First-principles data

Si32C16O48H32 model of organosilicate glass (SiCOH) in which one bridge in four is CH2, one Kr atom, at the bottleneck of one simulation cell, in a ring of 8 Si, 2 C and 6 O atoms, centered 1.7 Å from the nearest atom of the unperturbed glass, shortest contact Kr–H 2.77 Å
functional: r²SCAN on r²SCAN+rVV10 geometries
remark: not checked against measurements; the glass is a bond-switching model
permeation barrier (highest point on the lowest-barrier path through the glass, relative to the free gas): 1.18 eV
bottleneck energy of the easiest diffusion path through the glass, relative to the most stable site: 1.19 eV

Si27C18O45H54 supercell representing low-k OSG (SiCOH) with 2 terminal methyls per 3 Si, one He atom, at one supercell's bottleneck, with a closest He–H contact of 2.45 Å and its centre 2.26 Å from the nearest atom of the empty host
functional: rev-vdW-DF2 on r²SCAN+rVV10 geometries
remark: not checked against measurements; the glass is a bond-switching model; what the saddle joins is unconfirmed; the barrier is only a lower bound for its path
permeation barrier (highest point on the lowest-barrier path through the glass, relative to the free gas): 0.05 eV
bottleneck energy of the easiest diffusion path through the glass, relative to the most stable site: 0.09 eV

organosilicate glass (SiCOH) with one methyl group to three Si (modelled as Si30C10O55H30), one HF molecule, at one cell's bottleneck, centred 1.54 Å from the nearest atom of the undisturbed glass, closest contact H to O 2.21 Å
functional: r²SCAN+rVV10
remark: not checked against measurements; the glass is a bond-switching model
permeation barrier (highest point on the lowest-barrier path through the glass, relative to the free gas): -0.08 eV
bottleneck energy of the easiest diffusion path through the glass, relative to the most stable site: 0.43 eV
zero-point vibrational energy correction to the permeation barrier height: 0.05 eV

H-free amorphous silicon oxycarbide with 9 at.% C (Si42C10O64 model), one triplet O2 molecule, bottleneck of the migration path in one cell (ring of 9 Si, 9 O), centred 2.45 Å from the nearest unperturbed host atom, with a shortest contact of 2.53 Å between O and O
functional: rev-vdW-DF2 on r²SCAN+rVV10 geometries
remark: not checked against measurements; the glass is a bond-switching model; the search can miss sites where the gas takes an electron or reacts
permeation barrier (highest point on the lowest-barrier path through the glass, relative to the free gas): 0.25 eV
bottleneck energy of the easiest diffusion path through the glass, relative to the most stable site: 0.49 eV

amorphous SiO2 of low density, one CO2 molecule, at one cell's bottleneck, centred 3.01 Å from the nearest atom of the undisturbed glass, closest contact C to O 3.00 Å
functional: PBE0-D3(BJ) on r²SCAN+rVV10 geometries
remark: not checked against measurements; the glass is a bond-switching model; what the saddle joins is unconfirmed; a lower path may be missing; the top is approximate, as no saddle converged
permeation barrier (highest point on the lowest-barrier path through the glass, relative to the free gas): -0.29 eV
bottleneck energy of the easiest diffusion path through the glass, relative to the most stable site: 0.16 eV

amorphous SiBCN with 8 at.% H (Si28B24N54C8H10 model), one Ar atom, at the bottleneck of one simulation cell, in a ring of 4 Si, 3 B and 7 N atoms, centered 1.73 Å from the nearest atom of the unperturbed glass, shortest contact Ar–H 2.07 Å
functional: r²SCAN+rVV10
remark: not checked against measurements; the glass is a bond-switching model
permeation barrier (highest point on the lowest-barrier path through the glass, relative to the free gas): 4.29 eV
bottleneck energy of the easiest diffusion path through the glass, relative to the most stable site: 4.45 eV
zero-point vibrational energy correction to the permeation barrier height: 0.04 eV

organosilicate glass (SiCOH) with one methyl group to each Si (modelled as Si22C22O33H66), one NH3 molecule, at one cell's bottleneck, centred 1.79 Å from the nearest atom of the undisturbed glass, closest contact H to H 2.21 Å
functional: r²SCAN+rVV10
remark: not checked against measurements; the glass is a bond-switching model; what the saddle joins is unconfirmed; the barrier is only a lower bound for its path; a lower path may be missing
permeation barrier (highest point on the lowest-barrier path through the glass, relative to the free gas): 0.00 eV
bottleneck energy of the easiest diffusion path through the glass, relative to the most stable site: 0.47 eV
zero-point vibrational energy correction to the permeation barrier height: 0.06 eV

amorphous SiOCN with 11 at.% H (Si40O40N18C10H14 model), one CH4 molecule, at one cell's bottleneck, in a ring of 8 Si, 1 C, 2 N and 5 O atoms, centred 2.04 Å from the nearest atom of the undisturbed glass, closest contact H to H 1.89 Å
functional: PBE0-D3(BJ) on r²SCAN+rVV10 geometries
remark: not checked against measurements; the glass is a bond-switching model
permeation barrier (highest point on the lowest-barrier path through the glass, relative to the free gas): 0.51 eV
bottleneck energy of the easiest diffusion path through the glass, relative to the most stable site: 0.85 eV

a-SiO2 with OH:Si = 1:6 (Si36O75H6 cell), one NH3 molecule, bottleneck geometry for a single cell: centre to nearest atom of the empty glass 2.04 Å, ring composition 11 Si and 11 O, shortest guest–glass separation H···O 2.18 Å
functional: r²SCAN on r²SCAN+rVV10 geometries
remark: not checked against measurements; the glass is a bond-switching model; one of the path's saddles is unconfirmed, so the barrier may be too low; a lower path may be missing
permeation barrier (highest point on the lowest-barrier path through the glass, relative to the free gas): 0.10 eV
bottleneck energy of the easiest diffusion path through the glass, relative to the most stable site: 0.74 eV

amorphous SiCN:H dielectric whose H atomic fraction is 39% (represented by Si36N22C28H54), one CH4 molecule
functional: r²SCAN+rVV10
remark: not checked against measurements; the glass is a bond-switching model; in some cells one of the path's saddles is unconfirmed, so the barrier may be too low
median Ea for permeation (highest transition state on the easiest route through the glass vs. the free gas, n = 5 cells): 0.69 eV
activation energy for permeation with ZPE correction (peak of the most favourable route through the glass, measured from the free gas, median across 5 cells): 0.81 eV
activation energy for diffusion, from the most stable site to the top of the easiest path through the glass (median of 5 cells): 0.89 eV
ZPE-corrected Ea for diffusion (energy maximum on the lowest-barrier route through the amorphous solid, relative to the deepest site, median of 5 cells): 0.96 eV

amorphous sp²-BN, one H2 molecule, bottleneck geometry for a single cell: centre to nearest atom of the empty glass 2.15 Å, ring composition 9 B and 9 N, shortest guest–glass separation H···N 1.96 Å
functional: r²SCAN on r²SCAN+rVV10 geometries
remark: not checked against measurements; the glass is a bond-switching model; for the intact gas, which may also react with the glass
permeation barrier (highest point on the lowest-barrier path through the glass, relative to the free gas): 0.56 eV
bottleneck energy of the easiest diffusion path through the glass, relative to the most stable site: 0.61 eV

PSG with a cation fraction P/(P + Si) of 1/9 (model Si32P4O74), one Ne atom
functional: PBE0-D3(BJ) on r²SCAN+rVV10 geometries
remark: not checked against measurements; the glass is a bond-switching model; in some cells the top is approximate, as no saddle converged
median Ea for permeation (highest transition state on the easiest route through the glass vs. the free gas, n = 5 cells): 0.40 eV
activation energy for diffusion, from the most stable site to the top of the easiest path through the glass (median of 5 cells): 0.49 eV

glassy Si4O5N2, one H2O molecule, bottleneck of one cell, ring = 8 Si + 3 N + 5 O, d(bottleneck center–nearest atom) = 2.07 Å in the unperturbed host, guest–host d_min = 1.73 Å for H···O
functional: rev-vdW-DF2 on r²SCAN+rVV10 geometries
remark: not checked against measurements; a learned potential made the glass; for the intact gas, which may also react with the glass; a lower path may be missing
permeation barrier (highest point on the lowest-barrier path through the glass, relative to the free gas): 1.00 eV
bottleneck energy of the easiest diffusion path through the glass, relative to the most stable site: 1.56 eV

Si44N62H26 supercell representing amorphous SiN:H with 20 at% H, one N2 molecule
functional: r²SCAN on r²SCAN+rVV10 geometries
remark: not checked against measurements; the glass is a bond-switching model; for the intact gas, which may also react with the glass
median Ea for permeation (highest transition state on the easiest route through the glass vs. the free gas, n = 5 cells): 3.22 eV
activation energy for diffusion, from the most stable site to the top of the easiest path through the glass (median of 5 cells): 2.49 eV

amorphous SiCN:H dielectric whose H atomic fraction is 21% (represented by Si46N32C26H28), one CH4 molecule, at the bottleneck of a single glass model, ring made of 10 Si, 4 C and 6 N, centered 1.18 Å from the nearest atom of the undeformed glass, closest gas–glass pair H–H at 1.65 Å
functional: r²SCAN on r²SCAN+rVV10 geometries
remark: not checked against measurements; the glass is a bond-switching model; for the intact gas, which may also react with the glass
permeation barrier (highest point on the lowest-barrier path through the glass, relative to the free gas): 3.21 eV
bottleneck energy of the easiest diffusion path through the glass, relative to the most stable site: 2.67 eV

amorphous Ta2O5, one He atom, at one cell's bottleneck, in a ring of 7 Ta and 7 O atoms, centred 1.73 Å from the nearest atom of the undisturbed glass, closest contact He to O 2.09 Å
functional: r²SCAN on r²SCAN+rVV10 geometries
remark: not checked against measurements; a learned potential made the glass
permeation barrier (highest point on the lowest-barrier path through the glass, relative to the free gas): 0.87 eV
bottleneck energy of the easiest diffusion path through the glass, relative to the most stable site: 0.82 eV